* Fe6AgNi intermetallic (P-6m2, No. 187): MACE-MPA-0 (machine-learned potential) formation enthalpy 0.23 eV per atom
* Mg4Ir10CoNiB4 (P4/m, No. 83), (001) in-plane biaxial strain of -3.6%: r²SCAN near-Fermi-level density of states (DOS, window half-width ≈ 0.4 eV) 0.431 states/eV per atom, spin polarization near E_F -11.14 %, largest atomic spin magnetic moment 2.222 μ_B